At the rev-vdW-DF2//r2SCAN+rVV10 level, the reaction OH(surface) + HF(g) → F(surface) + H2O(g) on rearranged form of hydroxylated tetragonal SrTiO3(001), SrO-ended, with OH that bridge two Sr and lattice OH, after replacing 1.7 OH per nm² by F (1.21 nm² cell) (remark: not checked against measurements) shows an average ΔE of reaction over the coverage range from zero to the present coverage of -0.75 eV and a ΔEr averaged over the coverage interval starting at 0.8 nm⁻² and ending at this coverage of -0.74 eV.
According to r2SCAN+rVV10, the reaction H(surface) + 1/2 Br2(g) → Br(surface) + 1/2 H2(g) on 4H-SiC(000-1) with a full H monolayer on the surface C atoms, after 6.1 nm⁻² of the H have been replaced by Br (0.98 nm² cell) (remark: this method missed its lab check on metals; on the hexagonally stacked one of this polytype's two terraces) has an average ΔE of reaction over the coverage range from zero to the present coverage of 0.28 eV.